{"formula": "Si–O bond cleavage in SiF3-OSi(OH)3 (a cluster model of SiO2) by H3PO4 in aqueous solution", "case": "6 additional explicit water molecules, 1 M etchant, associative mechanism", "xc": "ωB97M-V/SMD//B3LYP-D4", "remark": "this method missed its lab check", "Gibbs energy of the reactant complex relative to the separated reactants (25 °C) [kJ/mol]": 16.5, "Gibbs energy of the first intermediate relative to the separated reactants (adduct, 25 °C) [kJ/mol]": 12.6, "Gibbs energy of the second transition state relative to the separated reactants (Si-O forms, 25 °C) [kJ/mol]": 24.0, "Gibbs energy of the second intermediate relative to the separated reactants (adduct, 25 °C) [kJ/mol]": 4.3, "Gibbs energy of the third transition state relative to the separated reactants (H transfer, 25 °C) [kJ/mol]": 23.7, "Gibbs energy of the third intermediate relative to the separated reactants (adduct, 25 °C) [kJ/mol]": 15.5}
{"formula": "ZrO2:(La,Nb) in the polar Pca2₁ phase, on 6.25% and 6.25% of cation sites respectively", "case": "(001) layer under equibiaxial strain of +2%, one Zr28La2Nb2O64 special quasi-random cell, domain-wall-free polarization reversal through the tetragonal phase", "xc": "PBEsol", "remark": "not checked against measurements; the tetragonal structure is no minimum here, so the path may pass by others", "switching barrier [meV per formula unit]": 18.2, "energy of the reversed state relative to the start, with the dopants left in place [meV per formula unit]": -5.6, "spontaneous polarization (half the charge switched along c) [μC/cm²]": 42.6}
{"formula": "amorphous In-Ga oxide (In:Ga = 2:1)", "case": "In atom (bonded to 6 O; to 5 O without the defect; 3.45 Å from the defect) at interstitial H (charge -1; as a hydroxyl; nearest metals Ga at 2.4 Å, In at 2.5 Å, In at 2.7 Å, In at 2.9 Å and In at 3.0 Å)", "xc": "r2SCAN", "remark": "not checked against measurements; a learned potential made the glass; the structure isn't a minimum in HSE06; it may ionize in a larger cell; metals trap two of the electrons, and in HSE06 such forms are almost never as stable as charge +1; without the cell's charged background, about 0.2 eV higher per unit of positive charge; with the core hole its sign may differ", "initial-state In 1s binding-energy shift (relative to its element's mean in the defect-free film) [eV]": 0.12, "initial-state In 1s binding-energy shift (relative to the same atom without the defect) [eV]": -0.15}
{"formula": "additional F atom in a-Hf41Si11N48", "case": "average over structural models, each at its lowest-energy site", "xc": "r2SCAN", "remark": "a most stable site has a host atom moved to another place, and a lower one may have been missed; a learned potential made the glass", "distance from F to the nearest host atom [Å]": 2.08, "coordination number of F": 2}
{"formula": "MgO", "sg": "Fm-3m", "case": "N on O's site next to Na on Mg's site, charge +3, spin 1/2, about C1 symmetry, nucleus: O with 1 N at 1.36 Å, 3 Mg at 2.12 to 2.34 Å and 1 Na at 2.21 Å, 1.36 Å from the atom with the most spin", "xc": "HSE06", "isotropic ¹⁷O hyperfine coupling a [MHz]": -18.5, "axial ¹⁷O hyperfine coupling b (A∥ = a + 2b) [MHz]": -31.0, "quadrupole coupling eQVzz/h of ¹⁷O [MHz]": -13.2, "field-gradient asymmetry η": 0.42, "net spin on the atom (in its Voronoi cell) [electrons]": 0.166, "net s spin on the atom (in its PAW sphere) [electrons]": 0.003}
{"formula": "baddeleyite-type hafnium(IV) oxide", "case": "W–H complex (W_{Hf}–H_{i}), total spin moment of 1 μB in the +2 charge state and 2 μB in the +1 charge state, with a metastable structure in the +1 charge state", "xc": "DD-r2SCAN", "remark": "the pair isn't bound at some charges; the host also self-traps holes; such values missed their lab check", "vertical emission energy if radiative (hole capture at charge +1) [eV]": 2.58, "vertical photoionization energy (hole release from charge +2) [eV]": 4.63}
{"formula": "α-cristobalite SiO2(101) with a single-silanol surface concentration of 4.9 × 10¹⁴ cm⁻²", "case": "reaction O-H* + Sn(iPr)(NMe2)3 → O-Sn(iPr)(NMe2)2* + HNMe2 (first ligand exchange), cell area 1.63 nm²", "xc": "r2SCAN+rVV10", "highest occupied level of the slab (before the step, relative to vacuum) [eV]": -8.31, "lowest unoccupied level of the slab (before the step, relative to vacuum) [eV]": -1.60}
{"formula": "a-InZnO (In:Zn = 1:2)", "case": "O atom (bonded to 3 In and 1 Zn; to 3 In without the defect; 3.51 Å from the defect) at interstitial H (charge +1; as a hydroxyl; nearest metals Zn at 2.3 Å, In at 2.5 Å, In at 2.6 Å, In at 2.8 Å and In at 2.9 Å)", "xc": "LAK on r2SCAN geometries", "remark": "such values missed their lab check; a learned potential made the glass", "quadrupole coupling C_Q of ¹⁷O [MHz]": 3.40}
{"formula": "hydroxyl-terminated hexagonal La2O3(0001) with a surface OH density of 10.0 nm⁻²", "case": "surface O atom (bonded to H and 2 La, and to Al of the adsorbate; 0.2 Å above the adsorbate-free surface's top heavy atom) beside the adsorbed product of the step O-H* + AlCl3 → O-AlCl2* + HCl, adsorbate coverage of 0.83 per nm²", "xc": "HSE06 ΔSCF on r2SCAN+rVV10 geometries", "remark": "its lab check passed, but had no case like this; one of several forms of this termination; the surface is metastable, as it has a lower form; the product may have lower forms; a little less sure, as it converged slowly", "core-level O 1s binding energy (from the vacuum level of the adsorbate-free surface, calibrated to one measured line) [eV]": 535.80}
{"formula": "IrF6 adsorbed on Si-terminated IrSi(011) (axes b < a < c) with 19.1 Ir per nm² adsorbed beforehand", "case": "supercell area of 1.57 nm²", "xc": "optB88-vdW//rev-vdW-DF2", "remark": "the same calculation in rev-vdW-DF2 missed its lab check on clean surfaces; it may split as it lands; it binds differently on the clean surface", "change in adsorption energy from the clean surface (positive if weaker) [eV]": 2.02}
{"formula": "C at the Σ3 (112)[1-10] symmetric tilt grain boundary in bcc Ta", "case": "one solute atom per 0.80 nm²", "xc": "RPBE", "remark": "only its sign in r2SCAN was checked against measurements", "Rice-Wang change in the work of separation per solute atom (negative if embrittling) (solute left where the cleavage finds it) [eV]": 0.50}
{"formula": "single Sn adatom on monolayer WS2", "case": "unreacted with the surface", "xc": "rev-vdW-DF2", "remark": "the same calculation in r2SCAN+rVV10 missed its lab check; the program warned about an electronic state", "binding energy against the free atom (positive if bound) [eV]": 1.03}
{"formula": "α-AlF3(01-12) (CN = 5 site)", "case": "ligand transfer F* + SiCl(CH3)3 → Cl* + SiF(CH3)3, which hands Cl to a top Al atom (originally bonded to 5 F), 1.92 nm² supercell", "xc": "r2SCAN+rVV10", "zero-point correction to the activation barrier (from the adsorbed state) [eV]": -0.02, "zero-point correction to the transition-state energy (relative to the separated reactants) [eV]": -0.01, "zero-point correction to the adsorption energy before reaction [eV]": 0}
{"formula": "a-InGaO (In:Ga = 1:2)", "case": "O atom (neighbours Ga at 1.82 Å (which has 4 O), In at 2.12 Å (6 O), In at 2.15 Å (6 O)), pristine, quenched model 6, 1 eV broadening, energies calibrated against the measured ZnO peak", "xc": "r2SCAN with a full core hole", "remark": "such values missed their lab check; a learned potential made the glass", "onset of the O K-edge absorption (where the cross-section reaches 0.25 Mb) [eV]": 531.76, "centroid of the O K-edge absorption (over 528 to 548 eV) [eV]": 538.82, "peak energy of the O K-edge absorption (1st of 4 peaks) [eV]": 533.6, "peak energy of the O K-edge absorption (2nd of 4 peaks) [eV]": 537.8, "peak energy of the O K-edge absorption (3rd of 4 peaks) [eV]": 541.2, "peak energy of the O K-edge absorption (4th of 4 peaks) [eV]": 543.5}
{"formula": "gaseous Rh(MeCp)2", "case": "name: bis(methylcyclopentadienyl)rhodium", "xc": "G0W0@ωB97X-D3(BJ)//ωB97X-D3(BJ)", "remark": "not checked against measurements", "binding energy of occupied level 19 (counted from the highest, with levels of like energy grouped) [eV]": 14.4, "binding energy of occupied level 20 (counted from the highest, with levels of like energy grouped) [eV]": 14.5, "binding energy of occupied level 21 (counted from the highest, with levels of like energy grouped) [eV]": 14.7, "binding energy of occupied level 22 (counted from the highest, with levels of like energy grouped) [eV]": 16.6, "binding energy of occupied level 23 (counted from the highest, with levels of like energy grouped) [eV]": 17.5, "binding energy of occupied level 24 (counted from the highest, with levels of like energy grouped) [eV]": 17.8}
{"formula": "W-substituted rutile GeO2 (P42/mnm) ([W] = 1.5×10²¹ cm⁻³, 4.17% of Ge sites)", "case": "periodic array of neutral dopants, at the undoped r2SCAN lattice, site symmetry mmm", "xc": "r2SCAN", "remark": "not checked against measurements; another form is close in energy, and other methods may prefer it", "mean linear lattice strain if the cell were freed [%]": 0.399, "lattice strain along c if the cell were freed [%]": 0.623, "lattice strain perpendicular to c if the cell were freed [%]": 0.287, "linear lattice strain per dopant density [Å³]": 2.68, "calculated change in the band gap from the dopants' lattice strain alone [eV]": -0.181}
{"formula": "pre-reaction complex of the gas-phase ligand exchange SnCl2 + SiH(CH3)3 → SnHCl + SiCl(CH3)3", "case": "spin multiplicity 1", "xc": "PW6B95-D3(BJ)//ωB97X-D3(BJ)", "remark": "not checked against measurements", "enthalpy at 298 K relative to the separated reactants [kJ/mol]": -38.6}
{"formula": "Co(CH2CHCH2)(CO)3* → Co(CH2CHCH2)(CO)2* + CO* on the Co/Si-terminated CoSi(100) surface with 20.5 preadsorbed Co atoms/nm²", "case": "supercell area of 1.56 nm²", "xc": "harmonic transition-state theory on rev-vdW-DF2", "remark": "this method missed its lab check on clean surfaces' barriers; an adsorbed state may be short-lived; it may split as it lands; the barrier may be far too high, as the top wasn't joined to the reactant; no saddle, as the path falls straight to the products; may be too fast, as any rise to the separated fragments isn't counted", "log10 of the forward rate constant in s⁻¹ (200 °C)": 9.4, "log10 of the forward rate constant in s⁻¹ (300 °C)": 10.1, "log10 of the forward rate constant in s⁻¹ (400 °C)": 10.6}
{"formula": "gas-phase ligand exchange SiH2F2 + SiH4 → SiH3F + SiH3F", "xc": "ωB97X-D3(BJ)", "activation entropy at 298 K and 1 bar (from separated reactants, singlet path) [J/(mol K)]": -135.3, "zero-point contribution to the activation enthalpy (from separated reactants, singlet path) [kJ/mol]": 8.0}
{"formula": "α-aluminum(III) oxide", "case": "C–Ga complex (C_{O}–Ga_{Al}), charge 0, spin 1, about C1 symmetry, nucleus: Al with 5 O at 1.83 to 2.06 Å and 1 C at 2.08 Å, 2.08 Å from the atom with the most spin", "xc": "r2SCAN on HSE06 geometries", "quadrupole coupling eQVzz/h of ²⁷Al [MHz]": -4.33, "net spin on the atom (in its Voronoi cell) [electrons]": 0.055}
{"formula": "InAlP2 in the P-4m2 structure with 6.25% substitution of In by Mg (6.8×10²⁰ cm⁻³)", "case": "ordered alloy, periodically repeated neutral dopants, lattice constants fixed at the undoped r2SCAN values", "xc": "r2SCAN", "remark": "not checked against measurements", "change from spin-orbit coupling in the Fermi level's depth in the band (undoped host with as many holes in rigid bands) [eV]": 0.025}
{"formula": "additional O atom in a-Ti47N33O20", "case": "one supercell, highest-energy transition state of the easiest percolating path, with Ti atoms at 2.02, 2.02 and 2.28 Å, ZPE not included", "xc": "r2SCAN", "remark": "not checked against measurements; the glass itself settled at a site, which makes this unsure; a cell of the glass isn't fully settled; the settled glass's own saddles weren't calculated, which makes the barrier unsure; a most stable site has a host atom moved to another place, and a lower one may have been missed; one hop may have a higher saddle; exchange with the host's own atoms wasn't searched, and may be easier; for H in metallic glasses such barriers are mostly above the measured ones; a learned potential made the glass", "activation energy of diffusion [eV]": 2.21}
{"formula": "bond-breaking step CH3OH* → CH3O* + hydrogen adatom on molybdenum (110) with a preadsorbed PF3 density of 3.6 nm⁻²", "case": "supercell area of 1.12 nm²", "xc": "harmonic transition-state theory on optB88-vdW//rev-vdW-DF2", "remark": "the same calculation in rev-vdW-DF2 missed its lab check on clean surfaces' barriers", "log10 of the forward rate constant in s⁻¹ (200 °C)": 10.0, "log10 of the forward rate constant in s⁻¹ (300 °C)": 10.6, "log10 of the forward rate constant in s⁻¹ (400 °C)": 11.0, "log10 of the backward rate constant in s⁻¹ (300 °C, per site at unit coverages)": -1.9}
{"formula": "hafnium zirconate (HfZrO4)", "sg": "Pc, no. 7", "case": "N–vacancy complex (N_{O}–V_{O}), polar orthorhombic phase, Hf and Zr in alternate (001) planes, charge 0, spin 1/2, on the O site with 1 Hf and 2 Zr at a mean 2.11 Å and the O site with 2 Hf and 2 Zr at a mean 2.19 Å, about C1 symmetry, nucleus: Hf with 6 O at 2.06 to 2.27 Å and 1 N at 2.15 Å, 6.39 Å from the atom with the most spin", "xc": "HSE06", "remark": "the isotropic part lacks core polarization", "principal ¹⁷⁷Hf hyperfine value (smallest in size) [MHz]": 23.8, "principal ¹⁷⁷Hf hyperfine value (middle in size) [MHz]": 24.7, "principal ¹⁷⁷Hf hyperfine value (largest in size) [MHz]": 26.9}
{"formula": "amorphous Ga2O3", "case": "O atom (bonded to 3 Ga at 1.82 to 2.19 Å), defect-free, quenched sample 6", "xc": "r2SCAN", "remark": "such values missed their lab check; a learned potential made the glass; the sign means little, as η is near 1", "quadrupole coupling C_Q of ¹⁷O [MHz]": 4.72, "field-gradient asymmetry η": 0.92}
{"formula": "SiH2I2 adsorbed on Cl-precovered (9.1 nm⁻²) Si-terminated NbSi2(10-12)", "case": "supercell area of 1.53 nm²", "xc": "rev-vdW-DF2", "remark": "the surface itself rearranges; the layer rearranges into a lower form than its reference; it may split as it lands; the layer has a lower arrangement that the search missed; the search may have missed a lower arrangement of the layer; may include a further rebuilding of the surface", "net Bader charge on the adsorbate [e]": 0.03, "work function change on adsorption [eV]": 0.08, "highest harmonic wavenumber of the adsorbate [cm-1]": 2208}
{"formula": "diamond cubic Si", "sg": "Fd-3m", "case": "As on Si's site next to S on Si's site, charge 0, spin 1/2, about Cs symmetry, nucleus: As with 3 Si at 2.37 Å, part of the defect, 4.01 Å from the atom with the most spin", "xc": "HSE06", "remark": "the cell is far too small for this state; rough, as it's sensitive to the k-mesh; the isotropic part lacks core polarization; in a test radical the isotropic part was over 25% off the all-electron value", "principal ⁷⁵As hyperfine value (smallest in size) [MHz]": 115, "principal ⁷⁵As hyperfine value (middle in size) [MHz]": 115, "principal ⁷⁵As hyperfine value (largest in size) [MHz]": 117}
{"formula": "bare Rh(111)", "case": "band of the antisymmetric C-H stretch of CH3 bonded to In (4 modes per cell) at the reacting site after the step InMe3 → InMe2* + Me*, 1.0 nm² cell", "xc": "PBEsol", "remark": "such values missed their lab check in r2SCAN+rVV10; the product may have lower forms", "harmonic wavenumber (intensity-weighted mean) [cm-1]": 3067}
{"formula": "a-InGaZnO4 (cooling rate 3 K/ps)", "case": "O atom (bonded to 2 In and 1 Zn; 3.51 Å from the defect) at an O vacancy (charge +2; the missing O was bonded to 2 Ga and 2 Zn; nearest metals Ga at 2.1 Å, Zn at 2.2 Å, Zn at 2.3 Å, Ga at 2.4 Å and In at 3.4 Å)", "xc": "HSE06 on r2SCAN geometries", "remark": "such values missed their lab check; a learned potential made the glass", "quadrupole coupling C_Q of ¹⁷O [MHz]": 5.60}
{"formula": "reaction Al(C2H5)3* → Al(C2H5)2* + C2H5* on Al-terminated γ-TiAl(110) precovered with 2.9 CH3CH(CH3)O per nm²", "case": "supercell area of 1.37 nm²", "xc": "harmonic transition-state theory on rev-vdW-DF2", "remark": "this method missed its lab check on clean surfaces' barriers; the saddle has no imaginary mode on a rigid slab; any barrier to entering the layer is left out; may be too fast, as any rise to the separated fragments isn't counted", "log10 of the reaction probability per collision from the gas (300 °C, if the layer doesn't block it)": -0.5}
{"formula": "single hydrogen solute atom on a substitutional site 3.7 Å below the (110) surface of copper", "case": "H sitting off-center within the vacancy, E_f of the vacancy included", "xc": "r2SCAN+rVV10 on rescaled rev-vdW-DF2 geometries", "remark": "the same calculation in rev-vdW-DF2 missed its lab check on pure metals", "substitution energy (H taken from gaseous ½ H2, Cu returned to solid Cu) [eV]": 1.34}
{"formula": "surface reaction SiH3CH3_ad → SiH2CH3_ad + H_ad on Si-terminated Mo3Si(110) in the presence of 17.7 coadsorbed F per nm²", "case": "supercell area of 1.35 nm²", "xc": "rev-vdW-DF2", "remark": "this method missed its lab check on clean surfaces' barriers; the surface itself rearranges; the layer rearranges into a higher form than its reference, and a lower one may exist", "activation barrier from the adsorbed reactant [eV]": 2.74, "energy of the transition state relative to the gas-phase reactant [eV]": 2.50}